Relaxed structures from a DFT study of interstitial O near the interface of Al2SiO5 on GaN(0001)

They can include metastable forms and reference structures, such as a clean host or a free molecule. Learned potentials proposed many of the starting structures, and made any amorphous part.

A periodic cell (Al30Ga75H4N75O77Si15, charge -2), relaxed in r2SCAN:
276
Lattice="11.4785 0 0 -0.4415 11.47 0 0.5053 -0.5656 23.5528" pbc="T T T"
N 3.59 0.923 0.036
N 0.993 10.128 0.049
N 0.486 1.653 0.063
N 2.715 3.961 0.104
N 8.092 5.535 0.097
N 10.296 7.826 0.065
N 9.382 10.857 0.081
N 7.174 8.586 0.336
Ga 8.446 0.688 0.496
Ga 5.393 1.491 0.495
Ga 10.701 2.995 0.641
Ga 7.593 3.721 0.551
Ga 4.527 4.523 0.586
Ga 1.432 5.298 0.621
Ga 9.888 6 0.6
Ga 3.669 7.538 0.552
Ga 0.582 8.321 0.641
Ga 5.854 9.836 0.566
Ga 2.815 10.552 0.594
Ga 2.252 2.191 0.691
Ga 6.718 6.824 0.653
Ga 8.903 9.051 0.658
Ga -0.343 11.366 0.708
N 8.466 0.677 2.491
N 5.392 1.454 2.487
N 7.606 3.724 2.526
N 3.623 7.559 2.55
N 2.295 2.19 2.62
N 10.697 2.973 2.595
N 4.51 4.494 2.564
N 1.434 5.292 2.582
N 9.834 6.027 2.573
N 6.72 6.758 2.638
N 0.573 8.324 2.585
N 8.981 9.1 2.637
N 5.809 9.912 2.575
N 2.748 10.62 2.562
N -0.345 11.38 2.633
Ga 7.158 8.594 3.095
Ga 6.708 0.192 3.18
Ga 3.647 0.923 3.195
Ga 0.532 1.694 3.244
Ga 8.916 2.452 3.166
Ga 5.837 3.229 3.162
Ga 2.754 3.993 3.19
Ga 11.148 4.762 3.206
Ga 8.056 5.508 3.188
Ga 4.948 6.279 3.185
Ga 1.889 7.06 3.227
Ga 10.276 7.814 3.213
Ga 4.074 9.345 3.186
Ga 0.997 10.111 3.224
Ga 9.35 10.884 3.21
N 6.718 0.192 5.149
N 8.926 2.46 5.131
N 5.832 3.23 5.131
N 4.936 6.285 5.148
N 7.153 8.594 5.117
N 3.63 0.932 5.162
N 0.54 1.694 5.197
N 2.744 3.985 5.157
N 11.148 4.752 5.16
N 8.055 5.512 5.153
N 1.866 7.059 5.178
N 10.272 7.822 5.173
N 4.06 9.348 5.158
N 0.985 10.121 5.18
N 9.364 10.897 5.167
Ga 6.711 6.807 5.73
Ga 11.569 -0.092 5.819
Ga 8.482 0.69 5.79
Ga 5.39 1.456 5.784
Ga 2.31 2.209 5.811
Ga 10.685 2.973 5.781
Ga 7.599 3.729 5.764
Ga 4.509 4.506 5.775
Ga 1.433 5.269 5.786
Ga 9.821 6.033 5.766
Ga 3.637 7.565 5.796
Ga 0.553 8.341 5.814
Ga 8.914 9.097 5.75
Ga 5.835 9.86 5.762
Ga 2.751 10.62 5.815
N 8.489 0.691 7.745
N 5.375 1.464 7.738
N 10.687 2.973 7.737
N 7.595 3.724 7.722
N 4.495 4.507 7.733
N 1.432 5.274 7.735
N 9.827 6.037 7.712
N 6.698 6.794 7.694
N 3.633 7.561 7.745
N 8.924 9.104 7.712
N 5.822 9.869 7.732
N 11.563 -0.093 7.787
N 2.3 2.208 7.788
N 0.565 8.362 7.771
N 2.742 10.622 7.783
Ga 6.711 0.194 8.342
Ga 11.149 4.757 8.344
Ga 8.041 5.53 8.286
Ga 10.26 7.837 8.327
Ga 7.158 8.574 8.324
Ga 3.634 0.926 8.415
Ga 0.515 1.697 8.393
Ga 8.929 2.471 8.385
Ga 5.818 3.249 8.369
Ga 2.742 4.011 8.402
Ga 4.942 6.282 8.386
Ga 1.875 7.055 8.388
Ga 4.064 9.329 8.406
Ga 9.343 10.869 8.406
Ga 0.985 10.143 8.461
N 8.059 5.539 10.213
N 6.701 0.224 10.276
N 5.807 3.271 10.321
N 11.158 4.755 10.285
N 4.93 6.263 10.349
N 1.865 7.055 10.322
N 10.277 7.838 10.255
N 7.153 8.557 10.257
N 3.634 0.921 10.391
N 0.494 1.697 10.358
N 8.936 2.486 10.353
N 2.721 4.019 10.374
N 4.058 9.297 10.361
N 9.305 10.872 10.38
N 0.976 10.184 10.473
Ga 9.826 6.059 10.788
Ga 5.841 9.86 10.85
Ga 5.402 1.472 10.944
Ga 2.276 2.213 10.89
Ga 7.592 3.798 10.87
Ga 6.715 6.781 10.867
Ga 0.543 8.337 10.915
Ga 11.477 -0.061 11.046
Ga 8.435 0.702 10.978
Ga 10.693 3.017 10.983
Ga 4.486 4.516 11.044
Ga 1.395 5.307 11.001
Ga 8.897 9.036 10.995
Ga 3.615 7.522 11.084
Ga 2.811 10.589 11.114
H 9.069 8.828 12.496
O 9.801 5.774 12.611
O 6.213 10.148 12.55
O 2.227 2.092 12.748
O 7.592 3.825 12.73
O 6.858 6.413 12.653
O 0.802 8.23 12.718
O 5.478 1.816 12.81
O 11.073 0.36 12.909
O 8.353 1.026 12.868
O 11.107 3.171 12.865
O 4.159 4.149 12.913
O 1.112 5.457 12.891
O 3.527 7.062 12.851
O 3.36 10.413 12.868
Al 7.136 2.234 13.444
Al 0.6 1.788 13.514
Al 8.251 5.45 13.467
Al 3.868 2.235 13.6
Al 11.007 4.845 13.562
Al 2.173 6.588 13.804
Al 9.509 0.097 13.917
Si 6.454 10.018 14.102
Si 0.533 8.854 14.171
O 8.145 10.017 14.199
Al 6.363 7.021 14.268
O 1.303 10.265 14.357
Si 2.873 10.789 14.352
Si 4.293 4.738 14.453
O 3.459 0.885 14.615
O 9.271 4.469 14.611
O 8.129 6.963 14.623
O 10.502 8.844 14.633
O 5.914 8.609 14.666
O 5.594 5.559 14.819
O 6.33 -0.23 14.954
O 1.323 7.642 15.03
O 7.236 2.48 15.109
O 4.104 3.234 15.138
O 2.977 5.495 15.095
Al 8.842 8.545 15.058
O 0.772 1.722 15.188
O 11.388 5.399 15.342
O 9.769 0.615 15.515
O 3.522 10.258 15.809
Si 9.947 4.803 16.023
Al 0.427 6.823 16.403
Al 1.019 0.759 16.544
Al 5.614 -0.34 16.561
Si 6.724 2.456 16.592
O 8.461 8.937 16.658
O 5.338 1.547 16.786
Al 3.616 2.397 16.765
O 0.767 10.521 16.848
O 10.241 3.46 16.853
O 9.553 6.081 16.879
O 1.825 3.523 16.983
Al 2.869 5.052 17.046
Al 9.43 0.996 17.111
O 6.628 3.91 17.234
O 2.658 0.966 17.259
O 11.217 8.106 17.325
Al 2.662 10.633 17.378
O 7.811 1.615 17.548
O 1.668 6.281 17.489
O 6.492 10.363 17.482
O 4.054 6.463 17.598
Al 0.281 3.183 17.704
O 4.039 3.819 17.81
O 11.27 1.293 17.872
O 6.815 6.84 17.858
Si 0.43 9.36 17.964
Si 7.952 9.526 18.051
Al 8.56 6.611 18.235
O 2.069 9.06 18.195
O 4.195 10.84 18.186
O 9.343 -0.42 18.327
Si 5.373 6.866 18.536
Al 5.59 4.077 18.622
Al 2.771 7.442 18.561
O 8.924 8.181 18.975
Al 5.495 10.1 19.131
O 11.41 3.975 19.222
O 4.606 8.21 19.15
O 11.295 10.138 19.205
Al 10.759 0.057 19.31
O 8.908 5.191 19.289
Al 7.566 1.736 19.419
O 6.977 9.176 19.353
O 9.229 2.437 19.465
O 5.428 5.572 19.581
O 6.258 2.852 19.665
Si 9.837 3.976 19.681
O 7.018 0.161 19.996
O 2.126 6.906 20.059
Al 8.01 8.343 20.645
O 10.739 0.846 20.938
O 5.311 10.052 21.089
O 1.79 -0.405 21.306
O 1.478 2.555 21.316
O 10.158 3.72 21.315
O 6.444 7.564 21.278
O 7.705 2.007 21.378
O 4.65 2.676 21.42
O 2.334 4.753 21.358
O 11.591 5.977 21.397
O 9.286 7.411 21.437
O 2.924 8.955 21.408
O 8.141 9.994 21.405
Si 6.288 2.965 21.535
Al 0.472 4.243 21.55
O 6.771 4.5 21.535
Al 5.805 5.938 21.532
Si 2.545 6.379 21.508
O 4.157 6.684 21.532
O 0.232 8.614 21.459
Si 6.749 10.8 21.462
Al 9.471 2.074 21.571
Al 4.663 8.463 21.566
Al 0.892 0.975 21.758
Al 3.08 3.228 21.806
Si 10.804 7.302 21.843
Si 1.518 9.549 21.824
H 4.051 0.347 22.568
H 8.538 5.01 22.631
H 9.838 10.216 22.614
N 7.163 -0.341 23.262
N 6.329 2.694 23.436
N 2.34 6.526 23.365
N 9.482 1.9 23.462
N 11.713 4.162 23.514
N 4.628 8.743 23.518
N 5.5 5.716 23.55

A periodic cell (Al30Ga75H4N75O77Si15, charge -1, net moment 1 μB), relaxed in r2SCAN:
276
Lattice="11.4785 0 0 -0.4415 11.47 0 0.5053 -0.5656 23.5528" pbc="T T T"
N 3.588 0.93 0.023
N 10.284 7.838 0.047
N 7.222 8.61 0.047
N 0.989 10.127 0.03
N 0.488 1.655 0.066
N 2.715 3.962 0.093
N 8.087 5.545 0.077
N 9.39 10.867 0.099
Ga 8.448 0.705 0.502
Ga 5.387 1.504 0.486
Ga 7.587 3.725 0.544
Ga 3.642 7.552 0.517
Ga 5.842 9.85 0.548
Ga 4.524 4.521 0.58
Ga 1.433 5.296 0.627
Ga 9.886 6.002 0.598
Ga 6.705 6.829 0.617
Ga 0.578 8.326 0.643
Ga 2.815 10.556 0.573
Ga 2.253 2.194 0.69
Ga 10.705 2.992 0.655
Ga 8.931 9.07 0.705
Ga -0.327 11.373 0.717
N 8.467 0.683 2.49
N 5.394 1.449 2.478
N 7.602 3.736 2.519
N 3.615 7.565 2.527
N 5.842 9.883 2.527
N 2.754 10.619 2.546
N 2.295 2.192 2.618
N 10.695 2.975 2.601
N 4.514 4.498 2.555
N 1.431 5.293 2.583
N 9.83 6.033 2.564
N 6.726 6.806 2.581
N 0.56 8.329 2.582
N 8.947 9.094 2.632
N -0.344 11.376 2.638
Ga 6.709 0.187 3.165
Ga 3.646 0.923 3.19
Ga 0.532 1.696 3.25
Ga 8.912 2.462 3.171
Ga 5.836 3.228 3.16
Ga 2.755 3.997 3.192
Ga 11.145 4.765 3.211
Ga 8.049 5.522 3.174
Ga 4.946 6.291 3.159
Ga 1.885 7.063 3.225
Ga 10.273 7.811 3.221
Ga 7.153 8.593 3.191
Ga 4.077 9.341 3.166
Ga 1.004 10.11 3.228
Ga 9.348 10.892 3.216
N 6.714 0.181 5.131
N 8.921 2.46 5.132
N 5.831 3.228 5.125
N 8.046 5.52 5.136
N 4.942 6.289 5.124
N 4.066 9.349 5.138
N 3.628 0.928 5.154
N 0.535 1.693 5.197
N 2.741 3.987 5.155
N 11.14 4.756 5.161
N 1.864 7.061 5.176
N 10.265 7.824 5.171
N 7.152 8.591 5.15
N 0.984 10.116 5.179
N 9.36 10.89 5.165
Ga 11.57 -0.094 5.822
Ga 8.475 0.687 5.79
Ga 5.388 1.452 5.778
Ga 2.308 2.207 5.807
Ga 10.682 2.974 5.787
Ga 7.596 3.734 5.764
Ga 4.508 4.51 5.767
Ga 1.428 5.27 5.791
Ga 9.812 6.034 5.775
Ga 6.704 6.794 5.755
Ga 3.64 7.564 5.788
Ga 0.549 8.339 5.823
Ga 8.922 9.097 5.779
Ga 5.825 9.864 5.781
Ga 2.75 10.616 5.812
N 8.48 0.685 7.742
N 5.373 1.456 7.73
N 10.684 2.973 7.741
N 7.594 3.728 7.72
N 4.496 4.511 7.724
N 1.425 5.272 7.741
N 9.819 6.035 7.72
N 6.696 6.785 7.705
N 3.636 7.557 7.737
N 8.926 9.095 7.728
N 5.819 9.863 7.738
N 11.56 -0.098 7.786
N 2.295 2.201 7.778
N 0.552 8.355 7.78
N 2.736 10.612 7.777
Ga 8.04 5.528 8.314
Ga 7.157 8.566 8.337
Ga 6.705 0.188 8.353
Ga 3.627 0.918 8.407
Ga 0.513 1.691 8.393
Ga 8.923 2.467 8.382
Ga 5.814 3.246 8.359
Ga 2.744 4.002 8.386
Ga 11.14 4.757 8.358
Ga 4.94 6.28 8.402
Ga 1.877 7.058 8.385
Ga 10.253 7.824 8.366
Ga 4.058 9.324 8.411
Ga 9.34 10.867 8.413
Ga 0.979 10.136 8.47
N 8.057 5.535 10.242
N 6.687 0.21 10.29
N 8.929 2.479 10.347
N 5.803 3.262 10.305
N 11.152 4.752 10.31
N 1.873 7.061 10.316
N 10.264 7.817 10.303
N 7.152 8.546 10.257
N 3.618 0.912 10.376
N 0.488 1.685 10.356
N 2.731 4.003 10.353
N 4.932 6.262 10.369
N 4.051 9.296 10.36
N 9.298 10.868 10.377
N 0.965 10.171 10.485
Ga 5.379 1.468 10.929
Ga 2.269 2.205 10.887
Ga 7.583 3.787 10.871
Ga 1.424 5.303 10.948
Ga 9.813 6.04 10.859
Ga 6.716 6.783 10.906
Ga 0.541 8.325 10.936
Ga 5.833 9.848 10.854
Ga 8.428 0.696 10.973
Ga 10.685 2.997 10.976
Ga 4.489 4.505 11.04
Ga 8.879 9.042 11.022
Ga 11.465 -0.071 11.057
Ga 3.617 7.528 11.104
Ga 2.803 10.586 11.116
H 9.036 8.903 12.533
O 6.261 9.967 12.56
O 2.211 2.091 12.746
O 7.554 3.812 12.72
O 9.794 5.673 12.705
O 6.894 6.458 12.702
O 0.785 8.169 12.74
O 5.429 1.808 12.786
O 1.206 5.436 12.843
O 11.052 0.351 12.915
O 8.309 1.008 12.851
O 11.094 3.138 12.874
O 4.158 4.168 12.902
O 3.525 7.127 12.883
O 3.365 10.437 12.867
Al 7.088 2.219 13.422
Al 0.593 1.753 13.527
Al 11.155 4.817 13.462
Al 8.201 5.424 13.537
Al 3.843 2.218 13.611
Al 2.166 6.615 13.811
Al 9.473 0.134 13.941
Si 6.404 10.019 14.127
Si 0.486 8.8 14.194
Al 6.379 7.065 14.324
O 8.087 10.08 14.324
Si 4.31 4.747 14.438
O 1.325 10.171 14.367
Si 2.863 10.769 14.359
O 3.403 0.873 14.628
O 10.449 8.92 14.605
O 8.137 7.035 14.706
O 6.181 -0.2 14.848
O 5.603 5.579 14.81
O 5.903 8.633 14.789
O 8.834 4.442 14.857
O 1.145 7.506 15.042
O 7.117 2.426 15.082
O 4.1 3.244 15.127
O 2.998 5.518 15.092
Al 8.826 8.618 15.137
O 0.787 1.7 15.2
O 11.297 5.163 15.232
O 9.714 0.788 15.48
O 3.509 10.261 15.825
Si 9.876 4.674 15.99
Al 5.544 -0.263 16.5
Al 0.172 6.708 16.453
Al 1.123 0.78 16.565
Si 6.671 2.512 16.575
O 5.304 1.583 16.813
Al 3.611 2.433 16.781
O 10.195 3.3 16.83
O 8.646 8.986 16.81
O 1.86 3.513 16.907
O 9.831 6 16.937
O 0.826 10.547 16.853
Al 9.515 1.427 17.029
Al 2.868 5.072 16.982
O 6.542 3.98 17.174
O 2.736 0.967 17.315
O 11.226 8.165 17.276
O 6.545 10.597 17.313
O 1.568 6.209 17.426
Al 2.706 10.605 17.43
O 7.809 1.775 17.531
O 4.009 6.562 17.642
Al 0.344 3.188 17.663
O 4.013 3.875 17.817
O 11.421 1.376 17.878
O 6.875 6.797 17.902
Si 7.945 9.957 17.853
Si 0.405 9.407 17.956
O 9.377 -0.148 18.187
O 2.041 9.051 18.236
O 4.288 10.746 18.174
Al 8.616 6.495 18.275
Al 2.566 7.357 18.468
Al 5.579 4.095 18.616
Si 5.407 6.887 18.551
O 11.412 4.03 19.127
O 9.641 7.654 19.11
O 7.312 9.252 19.142
Al 5.64 9.969 19.089
Al 10.767 0.197 19.242
O 8.786 4.964 19.186
O 4.832 8.26 19.237
O 11.228 10.215 19.158
Al 7.61 1.763 19.385
O 9.337 2.343 19.418
O 6.276 2.863 19.643
Si 9.867 3.912 19.627
O 5.39 5.58 19.584
O 7.16 0.178 20.021
O 2.096 6.91 20.03
O 10.741 0.843 20.955
O 5.393 10.023 21.024
O 1.783 -0.395 21.291
O 7.753 2.1 21.348
O 1.474 2.547 21.316
O 10.204 3.719 21.264
O 2.339 4.726 21.337
O 6.34 7.52 21.335
O 4.662 2.677 21.399
O 0.251 5.996 21.447
O 9.314 7.225 21.387
O 0.204 8.634 21.437
O 2.909 8.99 21.363
Si 6.301 2.983 21.504
O 6.737 4.528 21.532
Al 5.682 5.893 21.517
Si 2.449 6.359 21.49
O 4.069 6.684 21.522
Al 4.62 8.459 21.467
O 8.121 9.915 21.503
Si 6.78 10.8 21.451
Al 9.501 2.075 21.581
Al 0.498 4.218 21.579
Al 7.907 8.184 21.675
Al 0.884 0.97 21.761
Al 3.09 3.211 21.795
Si 10.847 7.29 21.823
Si 1.506 9.563 21.802
H 4.047 0.36 22.555
H 8.538 5 22.61
H 9.876 10.237 22.632
N 7.164 -0.324 23.258
N 6.331 2.7 23.421
N 2.316 6.522 23.369
N 9.487 1.912 23.467
N 11.708 4.159 23.52
N 5.479 5.724 23.543
N 4.628 8.753 23.474

A periodic cell (Al30Ga75H4N75O77Si15, charge -1, net moment 1 μB), relaxed in r2SCAN:
276
Lattice="11.4785 0 0 -0.4415 11.47 0 0.5053 -0.5656 23.5528" pbc="T T T"
N 3.614 0.911 0.04
N 5.021 6.26 0.015
N 0.489 1.655 0.061
N 2.729 3.939 0.114
N 8.111 5.546 0.085
N 10.312 7.836 0.056
N 7.269 8.606 0.056
N 1.026 10.127 0.06
N 9.41 10.867 0.077
Ga 8.484 0.721 0.491
Ga 5.411 1.485 0.501
Ga 7.599 3.727 0.549
Ga 3.69 7.53 0.54
Ga 4.541 4.501 0.599
Ga 9.91 6.003 0.608
Ga 6.738 6.823 0.636
Ga 5.879 9.833 0.563
Ga 2.853 10.537 0.591
Ga 2.265 2.17 0.699
Ga 10.707 2.99 0.65
Ga 1.448 5.271 0.651
Ga 0.606 8.324 0.66
Ga 8.974 9.072 0.718
Ga -0.302 11.371 0.718
N 8.495 0.682 2.481
N 5.419 1.438 2.487
N 7.622 3.734 2.522
N 3.645 7.554 2.545
N 5.874 9.876 2.537
N 2.313 2.179 2.626
N 10.712 2.97 2.6
N 4.533 4.488 2.571
N 1.452 5.282 2.6
N 9.852 6.033 2.574
N 6.753 6.805 2.595
N 0.586 8.324 2.598
N 8.975 9.094 2.64
N 2.783 10.609 2.561
N -0.323 11.371 2.64
Ga 6.739 0.181 3.171
Ga 3.668 0.913 3.2
Ga 8.932 2.46 3.175
Ga 5.858 3.22 3.167
Ga 2.774 3.984 3.203
Ga 11.164 4.759 3.218
Ga 8.073 5.519 3.185
Ga 4.973 6.282 3.174
Ga 1.911 7.055 3.234
Ga 10.298 7.809 3.234
Ga 7.183 8.59 3.206
Ga 4.106 9.333 3.178
Ga 1.028 10.107 3.236
Ga 9.373 10.892 3.223
Ga 0.549 1.691 3.255
N 6.739 0.18 5.135
N 8.942 2.458 5.135
N 5.853 3.224 5.128
N 8.067 5.519 5.145
N 4.966 6.285 5.136
N 4.09 9.347 5.145
N 3.649 0.925 5.161
N 0.556 1.69 5.202
N 2.761 3.981 5.162
N 11.161 4.754 5.165
N 1.887 7.056 5.183
N 10.286 7.824 5.182
N 7.176 8.591 5.16
N 1.006 10.117 5.187
N 9.382 10.886 5.172
Ga 11.59 -0.096 5.832
Ga 8.5 0.685 5.795
Ga 5.408 1.45 5.782
Ga 2.329 2.202 5.818
Ga 10.704 2.972 5.79
Ga 7.615 3.732 5.768
Ga 4.528 4.505 5.772
Ga 1.45 5.265 5.797
Ga 9.836 6.032 5.779
Ga 6.727 6.796 5.766
Ga 3.662 7.564 5.795
Ga 0.574 8.337 5.827
Ga 8.942 9.096 5.797
Ga 5.846 9.863 5.787
Ga 2.774 10.614 5.821
N 8.509 0.685 7.745
N 5.389 1.46 7.729
N 10.707 2.975 7.739
N 7.611 3.73 7.721
N 4.513 4.508 7.724
N 1.446 5.27 7.744
N 9.842 6.035 7.721
N 6.715 6.796 7.717
N 3.656 7.563 7.741
N 5.834 9.869 7.74
N 11.574 -0.098 7.796
N 2.316 2.199 7.787
N 0.578 8.356 7.779
N 8.939 9.092 7.751
N 2.759 10.614 7.785
Ga 6.725 0.195 8.343
Ga 8.06 5.533 8.307
Ga 3.649 0.918 8.422
Ga 0.532 1.694 8.399
Ga 8.947 2.472 8.376
Ga 5.83 3.246 8.364
Ga 2.764 4.001 8.397
Ga 11.162 4.756 8.362
Ga 4.953 6.277 8.398
Ga 1.9 7.055 8.386
Ga 10.284 7.822 8.363
Ga 7.159 8.581 8.36
Ga 4.079 9.327 8.43
Ga 9.358 10.864 8.431
Ga 1 10.138 8.472
N 8.075 5.55 10.23
N 6.714 0.229 10.261
N 8.955 2.492 10.333
N 5.816 3.265 10.308
N 11.17 4.753 10.312
N 1.9 7.054 10.314
N 10.31 7.813 10.297
N 7.134 8.574 10.297
N 3.639 0.91 10.394
N 0.505 1.693 10.36
N 2.747 4.004 10.364
N 4.94 6.257 10.351
N 4.072 9.301 10.38
N 9.31 10.852 10.412
N 0.981 10.177 10.475
Ga 7.6 3.795 10.849
Ga 5.406 1.464 10.942
Ga 2.288 2.205 10.899
Ga 9.831 6.041 10.853
Ga 6.716 6.781 10.884
Ga 0.585 8.328 10.935
Ga 5.843 9.891 10.909
Ga 8.439 0.717 10.96
Ga 10.703 3.004 10.989
Ga 1.438 5.302 10.958
Ga 8.905 9.01 11.006
Ga 11.49 -0.064 11.055
Ga 4.506 4.51 11.056
Ga 3.642 7.524 11.107
Ga 2.812 10.583 11.134
H 8.957 8.579 12.465
O 5.955 10.415 12.607
O 7.564 3.833 12.692
O 9.775 5.668 12.694
O 6.82 6.401 12.666
O 0.995 8.232 12.721
O 8.341 1.102 12.819
O 5.449 1.825 12.793
O 2.219 2.11 12.758
O 11.083 0.382 12.897
O 11.097 3.158 12.896
O 4.164 4.166 12.918
O 1.181 5.461 12.853
O 3.583 7.058 12.874
O 3.259 10.378 12.9
Al 7.103 2.27 13.411
Al 0.61 1.775 13.546
Al 11.132 4.841 13.478
Al 8.169 5.437 13.502
Al 3.862 2.239 13.612
Al 2.174 6.645 13.786
Al 9.49 0.181 13.864
O 8.108 10.102 13.949
Si 6.421 10.102 14.087
Si 0.538 8.825 14.161
Al 6.336 7.055 14.269
O 10.458 8.912 14.325
Si 2.849 10.778 14.398
Si 4.285 4.76 14.458
O 1.303 10.206 14.492
O 3.454 0.878 14.611
O 8.113 7.06 14.595
O 5.899 8.66 14.565
O 5.574 5.596 14.843
Al 8.829 8.659 14.816
O 8.678 4.492 14.89
O 1.131 7.507 15.004
O 7.072 2.411 15.079
O 4.083 3.249 15.137
O 2.968 5.529 15.099
O 6.463 -0.282 15.18
O 0.772 1.694 15.219
O 11.122 5.261 15.236
O 9.687 0.775 15.432
O 3.54 10.286 15.854
Si 9.702 4.768 16.03
O 8.522 9.304 16.349
Al 11.524 6.767 16.36
Al 1.055 0.769 16.604
Si 6.652 2.45 16.58
Al 5.557 -0.354 16.657
Al 3.578 2.442 16.779
O 10.09 3.377 16.823
O 5.285 1.544 16.851
O 11.083 8.356 16.944
Al 9.484 1.367 16.99
O 1.811 3.52 16.958
Al 2.793 5.107 17.002
O 9.626 6.119 16.958
O 0.753 10.57 17.012
O 6.616 3.904 17.233
O 2.687 0.993 17.293
O 1.36 6.119 17.34
Al 2.6 10.607 17.423
O 7.769 1.622 17.518
Al 0.24 3.257 17.645
O 4.024 3.918 17.758
O 3.739 6.612 17.798
O 6.595 6.767 17.803
Si 8.11 9.719 17.799
O 6.492 10.133 17.773
O 11.276 1.415 17.861
Si 0.345 9.271 18.101
O 9.342 -0.266 18.203
Al 8.355 6.719 18.237
O 2.071 9.045 18.168
O 4.181 10.827 18.232
Al 2.031 7.293 18.542
Al 5.571 4.105 18.609
Si 5.183 6.894 18.586
O 8.428 8.444 18.758
O 0.188 7.757 18.935
O 11.309 4.099 19.114
Al 10.733 0.172 19.225
Al 5.406 10.069 19.224
O 11.213 10.24 19.245
O 8.795 5.294 19.281
Al 7.544 1.728 19.371
O 4.947 8.306 19.386
O 9.162 2.542 19.457
Si 9.769 4.093 19.65
O 5.322 5.57 19.617
O 6.215 2.83 19.651
O 7.105 0.087 19.961
O 2.218 6.892 20.16
O 10.691 0.908 20.902
O 5.366 10.046 21.102
O 1.786 -0.375 21.33
O 1.437 2.554 21.314
O 10.149 3.805 21.281
O 9.407 7.312 21.302
O 8.061 9.863 21.344
O 7.678 1.955 21.358
O 4.638 2.579 21.438
O 2.365 4.698 21.393
O 6.406 7.48 21.354
O 2.967 9.043 21.396
Al 9.452 2.14 21.523
Si 6.266 2.919 21.517
O 6.74 4.458 21.521
Al 5.726 5.86 21.522
O 0.266 5.985 21.471
Al 4.648 8.428 21.483
O 0.272 8.641 21.487
Si 6.777 10.814 21.471
Al 0.483 4.221 21.593
Si 2.52 6.313 21.59
O 4.13 6.667 21.625
Al 0.838 0.975 21.747
Al 7.962 8.149 21.703
Al 3.076 3.164 21.818
Si 10.902 7.301 21.829
Si 1.555 9.585 21.83
H 4.067 0.344 22.572
H 8.575 4.995 22.617
H 9.925 10.223 22.611
N 7.207 -0.345 23.26
N 9.491 1.929 23.431
N 6.342 2.68 23.435
N 2.347 6.501 23.421
N 11.721 4.154 23.533
N 4.67 8.732 23.5
